Within PBEsol, a neutral In-on-Zr antisite (site 2 of 5) in Zr12In3Ga (P4/mmm) (32-atom cell, from the pure elements) is found to have a formation enthalpy of -0.21 eV.
Ta4Nb5 (I4/mmm, #139) was studied in r2SCAN, where its E_form equals 0.00 eV per atom.
Within r2SCAN+D4+SOC, a neutral Se vacancy (site 5 of 5) in Mg2Cd4SSe5 (Pm, #6) (relative to the pure elements, supercell of 48 atoms) (remark: doubtful: it includes the strain energy of another functional's geometry) is found to have a formation enthalpy of 3.97 eV.
Rh3Mg2Ga (P4/mmm, #123) was studied in HSEsol, where its calculated energy band gap equals 0.00 eV.
Within r2SCAN, substitutional Pd on the Cu site (site 2 of 2) in La2Cu3Ga (Fmmm, #69) (5.56% Pd substitution) is found to have a density of electronic states g(E) within roughly 0.4 eV on either side of the Fermi level of 0.761 states/eV per atom.
Within HSE06, an AuAgCuIn(11-20) slab (P3m1, #156) (7.5 Å thick film) is found to have a density of electronic states g(E) within roughly 0.2 eV on either side of the Fermi level of 0.276 states/eV per atom.
The (100) surface of TiCoAl (I4mm) (5.6 Å film) was studied in BEEF-vdW, where its calculated energy band gap equals 0.00 eV.
In substituting for Ge (4-fold site) in titanite-type CaGe2O5 (C2/c) (1 in 8) was studied in r2SCAN, where its M_tot per cell equals 1 Bohr magnetons and its largest on-site spin moment equals 0.253 Bohr magnetons.
Within r2SCAN, LaIn2Sn (P4/mmm) is found to have a lattice parameter a of 4.703 Å and a length of lattice vector c of 4.940 Å.
Within PET-OMat-S (machine-learned potential), a neutral Zr vacancy in ZrNi5Al4 (P4/mmm, #123) (relative to the pure elements, supercell of 40 atoms) is found to have a formation enthalpy of 2.40 eV.
a TiPd2Au4(100) slab (C2/m, #12) (9.0 Å thick film) was studied in BLYP, where its WF equals 4.49 eV.
The (100) surface of Co2PtNi8 (C2/m) (18.4 Å film) was studied in HSE06, where its net spin moment equals 1.02 μ_B/atom.
Within r2SCAN, Ca4Ir4SO13 (P1, #1) (middle one of the dopant pairs) (remark: doubtful: the cells may differ in a second way, such as a distortion that only some of them made, so their differences needn't come from the stated change) is found to have a density of electronic states g(E) within roughly 0.4 eV on either side of the Fermi level of 0.528 states/eV per atom.
Substitutional Hg on the In site in MgIn2Ga2 (P4/mbm, #127) (1-in-12 replacement) was studied in HSE06 (remark: doubtful: it includes the strain energy of another functional's geometry), where its substitution energy E_sub equals 0.10 eV.
Within HSE06, a MgBeSe2(110) slab (I-42d, #122) (8.0 Å thick film) is found to have a mean nearest-neighbour distance of 2.268 Å, a film thickness t from the outermost nuclear positions of 6.520 Å and a separation of the closest pair of atoms of 2.136 Å.
Zr10MoW (P-1, #2) was studied in HSE06, where its E_form equals 0.08 eV per atom.
Within MACE-MPA-0 (machine-learned potential), substitutional Co on the Si site in C40 CrSi2 (1-in-18 replacement) is found to have a substitution energy E_sub of 0.12 eV.
Within r2SCAN, La substituting for Sc (site 2 of 4) in Sr3Sc4O9 (R3) (1 in 8) (remark: doubtful) is found to have a substitution energy E_sub of 1.03 eV.
Within PBEsol, Pt2NiSi4 (R-3m) is found to have a density of electronic states g(E) within roughly 0.4 eV on either side of the Fermi level of 0.350 states/eV per atom.
A sheet of W2SeTe3 (Cm, #8) (4-layer stack) was studied in r2SCAN+rVV10, where its cleavage energy Ecl equals 0.40 J m-2.
Na2Li3RuO4 (C2) was studied in HSE06, where its calculated energy band gap equals 2.92 eV.
a CdSbO2Cl(010) slab (P21/m, #11) (10.0 Å thick film) was studied in HSE06, where its calculated smallest valence-to-conduction band gap at the same k-point equals 3.593 eV.
Substitutional Ge on the Sb site (site 5 of 7) in In4Al3Sb7 (Cm, #8) (1-in-21 replacement) was studied in r2SCAN+SOC (remark: doubtful: it includes the strain energy of another functional's geometry), where its substitution energy E_sub equals 0.76 eV.
Mo3Ru5 (P-6m2, #187) was studied in r2SCAN, where its E_form equals 0.08 eV per atom.